With MACE-MPA-0 (machine-learned potential), we obtain for Cu2GeTe3 (copper germanium telluride) (space group Cm) (ordered, space group Cm) a volume of 28.0 Å³ per atom.

Calculations on AlPd6Co (space group P4/mmm) with EAM (force field) (remark: not the ground state) yield a volume of 14.6 Å³ per atom.